| formula | system | functional | remark | IR intensity per cell with the field normal to the surface [km/mol] |
|---|---|---|---|---|
| alpha-cristobalite SiO2 (101) surface carrying 4.9 × 10¹⁴ single silanols/cm² | band of the Si-O stretch of O bonded to Ru and Si (mixed with the bend of CH bonded to two C and Ru; C-C stretch of CH bonded to two C and Ru; 2 modes per cell) at the reacting site before the step O-Ru(C5H5)* + H2O → O-Ru(OH)* + CpH (earlier: RuCp2 binds at O-H and loses Cp as CpH), in-plane cell area of 1.6 nm² | GGA-PBEsol | not checked against measurements | 160 |